Calculated properties

Task: estimate the PET-OMAD-S (machine-learned potential) result for the (11-20) surface of Pd3AuSn6 (R-3m) (8.8 Å film).
Answer: surface energy 0.79 J/m²

Q: What does DFT (PBEsol) give for the (11-20) surface plane of trigonal ordered In0.75Al0.25Sb (P3m1) (film thickness 9.1 Å)?
A: The surface energy is 0.39 J/m².

Q: What does AM05 give for the (110) surface plane of tetragonal Hf2NiAg3 (P4mm) (film thickness 4.8 Å) (remark: doubtful: it includes the strain energy of another functional's geometry)?
A: The surface energy is 1.65 J/m².

Task: estimate the DFT (r2SCAN) result for the (11-20) surface plane of rhombohedral ordered ScAs0.5Sb0.5 (R-3m) (film thickness 7.9 Å).
Answer: surface energy 1.21 J/m²